Simulation summary

We ran r2SCAN on CaZr20Nb6N27 (C2/m) and found that its magnetic moment is 0.0 μB per atom.

We ran r2SCAN on CoAu2Ge2 (P-3m1) (remark: the magnetic order is undecided) and found that its largest atomic moment is 1.15 μB, its magnetisation is 0.00 T, its size of the spin polarisation at Fermi level is 0.00 % and its lead of parallel spins over the best other order is -4 meV per magnetic atom.

We ran r2SCAN on PbTi2O6 (C2/m, No. 12) and found that its bulk modulus is 160 GPa.

When PbSc2S4 (Pnma, No. 62) is calculated with r2SCAN, the density is 4.65 g/cm³, the energy above competing phases is -5 meV/atom and the cohesive energy is 5.01 eV/atom. Experiment gives PbSc2S4 (orthorhombic) a density of 4.711 g/cm³ (X-ray density).

We ran HSE06 on Ba8Sr7Hg(O2)16 (P1, No. 1) and found that its computed band gap is 3.4 eV.

When Hf9Hg5C8 (P-3m1, No. 164) is calculated with r2SCAN, the volume is 16 Å³ per atom.

When Mn4Fe(OH)10F9·2H2O (P1) is calculated with HSE06, the computed least direct gap is 3.01 eV.

When HfTi2O6 (I41/amd) is calculated with r2SCAN, the density is 5.57 g/cm³, the energy above competing phases is 35 meV/atom and the cohesive energy is 7.09 eV/atom.

We ran r2SCAN on Ti2TaO6 (P42/mnm) and found that its formation energy is -3.2 eV per atom.

We ran r2SCAN on the (31-1) surface plane of Li2SrBr4 (C2/m, No. 12) and found that its surface energy is 0.2 J/m².

We ran r2SCAN on the (001) surface of ZnFe2(SeO4)4 (P-1) and found that its adsorption energy of H2O by r2SCAN is -0.82 eV, its adsorption energy of NH3 by r2SCAN is -1.17 eV and its adsorption energy of H2O less that of NH3 by r2SCAN is 0.35 eV.

When Cr4O5F2 (C2221, No. 20) is calculated with r²SCAN+U+rVV10, the exfoliation energy is 20.4 meV/Å².